| Formula | Space group | System | Functional | Near-Fermi-level density of states (DOS, window half-width ≈ 0.4 eV) [states/eV per atom] |
|---|---|---|---|---|
| AgCu₃Al₁₂ | No. 69 | palladium at the copper position (PdCu) (next to 4 Ag and 8 Al), substitution level 1/6 | r2SCAN meta-GGA | 0.284 |
| L12 TiRh₃ | - | yttrium at the titanium position (YTi), 25% Y doping | HSE06 hybrid DFT | 0.604 |